Calculated properties

Task: estimate the LDA+U result for C2N2NiSSe (Cm) (120-degree spiral spin configuration).
Answer: calculated energy band gap 1.00 eV

Task: estimate the HSE result for Ag2GeS3 (Cmc2_1) (uniaxial [010] strain of -2.4%).
Answer: distance from Ag to its farthest first-shell neighbor 2.605 angstrom and average lateral strain 0.893 %